Computed values

[r2SCAN+rVV10] triclinic CH7N7O4 (P-1): ⟨V_Bader⟩(C) = 4.1 Å³, ⟨V_Bader⟩(H) = 2.8 Å³, ⟨V_Bader⟩(O) = 14.9 Å³, ⟨V_Bader⟩(N) = 12.1 Å³
[r2SCAN+rVV10] triclinic C19H15BrO3 (P-1): ⟨V_Bader⟩(C) = 10.2 Å³, ⟨V_Bader⟩(H) = 6.3 Å³, ⟨V_Bader⟩(O) = 16.5 Å³, ⟨V_Bader⟩(Br) = 34.3 Å³
[r2SCAN meta-GGA] rhombohedral La6BiO12 (R-3): ⟨V_Bader⟩(La) = 18.9 Å³, ⟨V_Bader⟩(Bi) = 13.4 Å³, ⟨V_Bader⟩(O) = 15.6 Å³
[r2SCAN meta-GGA] tetragonal La2Pt4Sn3Bi (P-4m2): ⟨V_Bader⟩(La) = 23.3 Å³, ⟨V_Bader⟩(Pt) = 25.8 Å³, ⟨V_Bader⟩(Sn) = 20.2 Å³, ⟨V_Bader⟩(Bi) = 23.8 Å³
[r2SCAN+rVV10] rhombohedral Cs2UHfS6 (R-3m): ⟨V_Bader⟩(Cs) = 35.3 Å³, ⟨V_Bader⟩(U) = 17.3 Å³, ⟨V_Bader⟩(Hf) = 12.4 Å³, ⟨V_Bader⟩(S) = 30.3 Å³
[r2SCAN meta-GGA] triclinic ordered Ba0.75Sr0.25C2O4 (P1): ⟨V_Bader⟩(Ba) = 24.9 Å³, ⟨V_Bader⟩(Sr) = 17.4 Å³, ⟨V_Bader⟩(C) = 5.3 Å³, ⟨V_Bader⟩(O) = 17.2 Å³
[r2SCAN+rVV10] trigonal La3Bi2S (P-3m1): ⟨V_Bader⟩(La) = 24.5 Å³, ⟨V_Bader⟩(Bi) = 45.0 Å³, ⟨V_Bader⟩(S) = 30.9 Å³
[r2SCAN meta-GGA] tetragonal Ta4Ir5Zn (P4/mmm): ⟨V_Bader⟩(Ta) = 12.6 Å³, ⟨V_Bader⟩(Ir) = 18.7 Å³, ⟨V_Bader⟩(Zn) = 10.1 Å³
[r2SCAN meta-GGA] orthorhombic Zr3NbRu4 (Pmmm): ⟨V_Bader⟩(Zr) = 12.8 Å³, ⟨V_Bader⟩(Nb) = 14.0 Å³, ⟨V_Bader⟩(Ru) = 20.6 Å³
[r2SCAN+rVV10] rhombohedral Rb4ScPu3Se8 (R-3m): ⟨V_Bader⟩(Rb) = 28.4 Å³, ⟨V_Bader⟩(Sc) = 11.5 Å³, ⟨V_Bader⟩(Pu) = 21.8 Å³, ⟨V_Bader⟩(Se) = 37.4 Å³
[r2SCAN+rVV10] monoclinic K3FeS3 (P2_1/c): ⟨V_Bader⟩(K) = 21.8 Å³, ⟨V_Bader⟩(Fe) = 11.8 Å³, ⟨V_Bader⟩(S) = 36.5 Å³
[r2SCAN meta-GGA] hexagonal Hf7Ni3 (P6_3mc): ⟨V_Bader⟩(Hf) = 17.8 Å³, ⟨V_Bader⟩(Ni) = 21.4 Å³